First-principles data

Sn2VSSe5, 2D sheet
functional: PBE
density of states within about 0.4 eV of the Fermi level: 0.382 states/eV per atom

monoclinic FeSc3Y3SbP in Pm
functional: PBEsol
density of states within about 0.4 eV of the Fermi level: 0.998 states/eV per atom
energy of mixing from Y3Sc3FeSb2 and Y3Sc3FeP2 in the Amm2 structure: 7.997 meV/atom

cubic magnesium silver antimonide in F-43m, germanium at the antimony position, 1/8 substitution
functional: r2SCAN
density of states within about 0.4 eV of the Fermi level: 0.133 states/eV per atom

tetragonal BiLa4Sb in I4mm
functional: PBE
density of states within about 0.4 eV of the Fermi level: 1.215 states/eV per atom

trigonal NiPdSi in P31m
functional: PW91
density of states within about 0.4 eV of the Fermi level: 0.227 states/eV per atom

orthorhombic CoMnSi
functional: PBE
density of states within about 0.4 eV of the Fermi level: 0.627 states/eV per atom
spin polarisation near the Fermi level: -26.72 %
largest spin moment on one atom: 2.892 μB
experiment: ordered moment = 3 μB (TiNiSi type, for Mn, approximate)

hexagonal Ag3Au in P-6m2, platinum at the gold position, 25% Pt substitution
functional: vdW-DF
remark: doubtful
density of states within about 0.4 eV of the Fermi level: 0.291 states/eV per atom

orthorhombic Fe4TeSeO12 in Cmmm
functional: PBEsol
density of states within about 0.4 eV of the Fermi level: 0.492 states/eV per atom
spin polarisation near the Fermi level: -48.64 %
largest spin moment on one atom: 1.128 μB
energy of mixing from Fe2TeO6 and Fe2SeO6 in the P42/mnm structure: 0.474 meV/atom

orthorhombic ordered Ta0.75Nb0.25N in Pmm2, zirconium at the tantalum position (site 2 of 3), 1/12 substitution
functional: PBE
remark: doubtful
density of states within about 0.4 eV of the Fermi level: 0.163 states/eV per atom

monoclinic MoW2V2C3N2 in Cm
functional: r2SCAN+rVV10
density of states within about 0.4 eV of the Fermi level: 0.174 states/eV per atom

cubic Al4CuMgO8 in F-43m, neutral aluminum vacancy, 28-atom supercell
functional: PBEsol
remark: doubtful
density of states within about 0.4 eV of the Fermi level: 0.391 states/eV per atom
spin polarisation near the Fermi level: -18.28 %
net spin moment of the cell: 3.235 μB

HfTiSe4 in P-3m1, neutral Ti-on-Hf antisite, 24-atom cell
functional: PBE+D3(BJ)
density of states within about 0.4 eV of the Fermi level: 0.261 states/eV per atom

hexagonal MoTaC2 in P-6m2, neutral tantalum vacancy, 36-atom supercell
functional: PBEsol
density of states within about 0.4 eV of the Fermi level: 0.466 states/eV per atom

rhombohedral Re3MoS4Te4 in R3m
functional: PBE
remark: doubtful
density of states within about 0.4 eV of the Fermi level: 0.258 states/eV per atom

hexagonal Y2MgC2 in P-6m2, silver at the magnesium position, 1/7 substitution
functional: r2SCAN
remark: doubtful: the average over energy may be far from the value at the Fermi level itself, and can even change the other way
density of states within about 0.4 eV of the Fermi level: 0.229 states/eV per atom

CoAgAl2 in P4/mmm
functional: r2SCAN
density of states within about 0.4 eV of the Fermi level: 0.251 states/eV per atom
spin polarisation near the Fermi level: 15.95 %
largest spin moment on one atom: 0.746 μB